DFT results

Formula & System & Functional & Remark & lg of the substrate-to-substrate uptake rate ratio, Ru(0001) divided by HfO2, T = 150 °C & lg of the substrate-to-substrate uptake rate ratio, Ru(0001) divided by HfO2, T = 250 °C & lg of the substrate-to-substrate uptake rate ratio, Ru(0001) divided by HfO2, T = 350 °C \\
\hline
bare Ru(0001) versus amorphous HfO2 with 6.7 OH per nm² & initial uptake of tetrakis(ethylmethylamido)hafnium with no inhibitor, precursor at 10 Pa & transition-state theory on r²SCAN+rVV10 (no better than guessing on published processes) & this method missed its lab check on sticking probabilities; first steps on ideal surfaces, not a film's selectivity; one patch of a glass that a learned potential made; this approach missed its lab check on selectivity; uptake on HfO2 may be too high; uptake on Ru(0001) may be too high & 0.0 & 0.0 & 0.0 \\